Calculated properties

Fe on Ga's site with added H near the interface of Al2O3 on GaN(0001) (3.4 Å into the GaN from interface 1, the Ga face, (0001), of GaN against Al2O3) was studied in HISS (remark: one site in one model; shallow levels aren't counted; the passivant doesn't stay bonded at the defect; its depth differs with its charge), where its preferred charge state in the p-type limit (Fermi level at the GaN VBM) equals 1 e and its stable charge state for the Fermi level at the GaN conduction band minimum equals 0.00 e.

layered hexagonal (held flat) AlN with Mg on 8.33% of the cation sites and Si on 8.33% of the cation sites (clamped to the wurtzite phase's (0001) plane at +2% biaxial strain, one quasi-random Al40Mg4Si4N48 cell) was studied in LDA (remark: not checked against measurements), where its a lattice parameter equals 3.156 Å and its c lattice parameter equals 4.258 Å.

Within r²SCAN+rVV10, the reaction Sn-O + NH3 → Sn-NH2 + H-O of one molecule with one Sn-O bond in amorphous phase of SnO2 (breaking one 2.01 Å bond, chosen for its low saddle-point energy, between an attacked Sn with 6 O ligands and a leaving O linking 3 Sn at 132° and 138° to the bond) (remark: this method missed its lab check on reaction energies; a learned potential made the glass; other bonds change too; the search is unsure in glasses with a metal; the attacked bond doesn't fully break) is found to have a reaction Gibbs energy at 25 °C and 1 bar partial pressure of each gas of 0.21 eV, a reaction Gibbs energy at 400 °C and 1 bar partial pressure of each gas of 0.89 eV and a reaction Gibbs energy at 900 °C and 1 bar partial pressure of each gas of 1.77 eV.

Vanadium incorporated on the gallium sublattice in β-Ga2O3 (octahedrally coordinated Ga site, q = +2, without phonon-carrier scattering, orientation-averaged) was studied in HSE06 (partly with r²SCAN force constants) + T-matrix and Boltzmann transport (remark: the same calculation in r2SCAN missed its lab check on dopants that give free carriers; the defect's scattering is probably a little low; the change in the bonds probably reaches beyond the atoms calculated), where its κ_lat(300 K) at a defect concentration of 1×10¹⁷ cm⁻³ equals 16.2 W/mK, its phonon thermal conductivity at room temperature and a defect density of 1 × 10¹⁸ cm⁻³ equals 16.2 W/mK, its lattice thermal conductivity at room temperature for a defect concentration of 1 × 10¹⁹ cm⁻³ equals 15.7 W/mK, its phonon thermal conductivity at room temperature and a defect density of 1 × 10²⁰ cm⁻³ equals 12.9 W/mK and its 300 K lattice thermal conductivity at a defect density of 1E21 cm-3 equals 7.08 W/mK.

Within collision-limit rate theory on ωB97M-V//ωB97X-D3(BJ), the gas-phase protolysis ZnCl2 + (CH3)2NNH2 → Zn(CH3N(CH3)NH)Cl + HCl (remark: this method missed its lab check on rates; no saddle was found, and the real rate may be far lower) is found to have an upper limit to log10 of the reaction efficiency k/k_coll at 100 °C (high-pressure limit) of -14.8, an upper limit to log10 of the reaction efficiency k/k_coll at 200 °C (high-pressure limit) of -11.7, an upper limit to log10 of the reaction efficiency k/k_coll at 300 °C (high-pressure limit) of -9.7 and an upper limit to log10 of the reaction efficiency k/k_coll at 400 °C (high-pressure limit) of -8.3.

Within PBEsol ΔSCF on HSE06 geometries, an O atom (bonded to 3 Si at 1.78 to 1.90 Å; 2.3 Å from the defect's centre; 1.8 Å into the amorphous SiO2 from the Si0.75Ge0.25/SiO2 interface at the channel's upper face) at a Si dangling bond (backed by one Ge, one O and one Si) with added O (charge +1; 0.2 Å into the Si0.75Ge0.25 from the Si0.75Ge0.25/SiO2 interface at the channel's upper face) in a stack of HfO2/SiO2 on strained Si0.75Ge0.25(001) with the in-plane lattice constant of Si (remark: atoms' shifts narrowly missed their lab check; one small model of the interface; the alloy is an ordered stand-in; the defect has rebonded away from its first site) is found to have a defect-induced shift in the O 1s binding energy of the same atom of 1.56 eV, an initial-state O 1s binding energy shift relative to the same atom in the defect-free structure of 2.36 eV and a core-hole screening contribution to the O 1s shift with respect to the same atom in the absence of the defect of -0.80 eV.

Within optB88-vdW//rev-vdW-DF2, the elementary step Al(acac)(CH3)2* → Al(CH3)2* + acac* on Ru(10-11) (acac: acetylacetonate) (remark: this method puts whole depositions too far uphill) is found to have a reaction energy with each species adsorbed separately of 0.69 eV.

Rhodium incorporated on the zirconium sublattice (Rh_Zr) in HfZrO4 (P-1, #2) (ordered alloy, under the most favorable growth conditions for the defect, Δμ_Rh = -0.32 eV and Δμ_Zr = -8.68 eV relative to the elemental phases) was studied in r²SCAN with HSE06 band edges (remark: not checked against measurements), where its formation energy (charge +2, Fermi level at VBM) equals -0.06 eV, its formation energy (charge +1, Fermi level at VBM) equals 0.53 eV, its formation energy (charge 0, Fermi level at VBM) equals 1.77 eV, its formation energy (charge -1, Fermi level at VBM) equals 3.75 eV, its formation energy (charge -2, Fermi level at VBM) equals 7.90 eV and its formation energy (charge -3, Fermi level at VBM) equals 11.88 eV.